DFT results

Q: What does r²SCAN shifted to the HSE06 gap give for Ca2TmBiO6 (R3, rhombohedral)?
A: The refractive index perpendicular to the c axis at 589 nm is 2.06 and the index of refraction along c at a wavelength of 589 nm is 2.03.

Q: What does r²SCAN+rVV10 shifted to the HSE06 gap give for ReTe2 (P-1, triclinic)?
A: The refractive index at 589 nm normal to the ab plane is 3.81, the refractive index n at 20° from [010] (λ = 589 nm) is 4.92 and the index of refraction at 9° to the a-axis for a wavelength of 589 nm is 5.23.

Task: estimate the r²SCAN+rVV10 shifted to the HSE06 gap result for Rb2CuAuBr6 (I4/mmm).
Answer: refractive index perpendicular to the c axis at 589 nm 0.95 and index of refraction along c at a wavelength of 589 nm 2.52

Task: estimate the r²SCAN shifted to the HSE06 gap result for SrCuMg30O32 (P4/mmm, tetragonal).
Answer: refractive index perpendicular to the c axis at 589 nm 1.67 and index of refraction along c at a wavelength of 589 nm 1.68